Computed values

Ca2TiSnO6 (Fm-3m) was studied in MACE-MPA-0 (machine-learned potential), where its V/N equals 12.6 Å3/atom. the cobalt oxide Co<sub>5</sub>O<sub>8</sub> (F-43m, #216) was studied in PET-OMat-S (machine-learned potential), where its longitudinal wave velocity of the polycrystalline aggregate equals 6.453 km s⁻¹, its transverse sound velocity v<sub>t</sub> of the polycrystalline aggregate equals 3.368 km s⁻¹ and its Debye temperature from elastic wave velocities equals 517.0 K. Within HSE06, the molybdenum vanadium telluride MoVTe<sub>4</sub> (P-3m1, #164) is found to have a highest spin moment of any atom of 1.450 μ_B. SrCaSb<sub>4</sub>O<sub>8</sub> (Cm, #8) was studied in LDA (remark: doubtful), where its electron effective mass equals 0.90 m0. intermetallic Mg<sub>2</sub>PtAl (P6<sub>3</sub>/mmc, #194) was studied in PET-OMat-S (machine-learned potential), where its Voigt–Reuss–Hill shear modulus equals 51.09 GPa, its Hill-averaged Young's modulus equals 128.9 GPa, its C11 equals 178.2 GPa, its C12 equals 78.54 GPa, its C13 equals 44.29 GPa and its C33 equals 136.0 GPa. LaAlP<sub>2</sub>O<sub>6</sub> (R-3m, #166) (at p = 10 GPa) was studied in G0W0+BSE (remark: doubtful), where its binding energy E<sub>bind</sub> of the lowest momentum-direct exciton equals 1.218 eV, its lowest dipole-allowed exciton energy equals 4.654 eV and its 589 nm refractive index with excitonic contributions included equals 2.089. the hafnium chloride HfCl<sub>4</sub> (P2/c, #13) (-1% biaxial strain parallel to (001)) was studied in HSE06@PBE, where its computed bandgap equals 5.37 eV. Within HSE06, AgC<sub>2</sub>N<sub>3</sub> (Cmcm, #63) (-1% [001] uniaxial strain) is found to have a computed bandgap of 4.21 eV. intermetallic SrCa<sub>4</sub>Ag<sub>5</sub> (P4/mmm, #123) (-1% biaxial strain parallel to (001)) was studied in optB88-vdW, where its DOS near E<sub>F</sub> (about ±0.2 eV) equals 0.710 states/eV per atom. Within MACE-MPA-0 (machine-learned potential), intermetallic Mn<sub>5</sub>In (Cmmm, #65) (remark: without LO-TO splitting) is found to have a highest-frequency Γ mode without LO–TO splitting of 242 cm^-1. Within r2SCAN-L, GeSi<sub>7</sub>C<sub>2</sub> (Imm2, #44) (sheared by +0.75% between the [010] and [001] axes) is found to have a DOS near E<sub>F</sub> (about ±0.2 eV) of 0.053 states/eV per atom. Within r2SCAN+SOC, intermetallic MoPd<sub>8</sub> (I4/mmm, #139) (+1.5% biaxial strain parallel to (001)) is found to have a computed bandgap of 0.00 eV. Within MACE-MPA-0 (machine-learned potential), Ag<sub>3</sub>AsO<sub>4</sub> (R3c, #161) (-0.5% [11-20] uniaxial strain) is found to have an E<sub>strain</sub> of 0.035 meV atom⁻¹ and a tension-positive uniaxial stress of -0.141 GPa. ZnTl3AsSe4 (P1) (-0.5% biaxial strain in the (001) plane) was studied in HSE06, where its V/N equals 29.2 Å3/atom. Within PBEsol, intermetallic Nb<sub>2</sub>PtPd<sub>3</sub> (Pmm2, #25) (+0.75% biaxial strain parallel to (100)) is found to have a V/N of 15.4 Å3/atom. Within PBEsol, PdRh<sub>3</sub>Ni<sub>4</sub>As<sub>2</sub>P<sub>2</sub> (Amm2, #38) is found to have a DOS near E<sub>F</sub> (about ±0.4 eV) of 0.365 states/eV per atom and a configurational energy (I4mm ordering taken as zero) of -1.976 meV atom⁻¹.